- MoSeTe on MoS2: r2SCAN+rVV10 with HSE06 band edges (remark: this method failed a lab check: barrier for holes) valence-band edge of MoS₂ above that of MoSeTe -1.16 eV
- In2Se3-oct/SnS₂ heterobilayer: r2SCAN+rVV10 with HSE06 band edges (remark: this method failed a lab check: barrier for holes) valence-band edge of SnS₂ above that of In₂Se₃-oct -0.491 eV
- MgCl2 on In2Se3-oct: r2SCAN+rVV10 with HSE06 band edges (remark: this method failed a lab check: barrier for holes) valence-band edge of In₂Se₃-oct above that of MgCl₂ 2.27 eV
- SnSe/HfNCl heterobilayer: r2SCAN+rVV10 with HSE06 band edges (remark: this method failed a lab check: barrier for holes) valence-band edge of HfNCl above that of SnSe -2.81 eV
- PtS₂/In2Se3-oct heterobilayer: r2SCAN+rVV10 with HSE06 band edges (remark: this method failed a lab check: barrier for holes) valence-band edge of In₂Se₃-oct above that of PtS₂ 0.0132 eV
- Bi2Te3 on SiH: r2SCAN+rVV10 with HSE06 band edges (remark: this method failed a lab check: barrier for holes) valence-band edge of SiH above that of Bi₂Te₃ 0.0724 eV
- MoSTe/MoTe₂ heterobilayer: r2SCAN+rVV10 with HSE06 band edges (remark: this method failed a lab check: barrier for holes) valence-band edge of MoTe₂ above that of MoSTe -0.291 eV
- GaGeTe/MgAl₂Se₄ heterobilayer: r2SCAN+rVV10 with HSE06 band edges (remark: this method failed a lab check: barrier for holes) valence-band edge of MgAl₂Se₄ above that of GaGeTe -0.0477 eV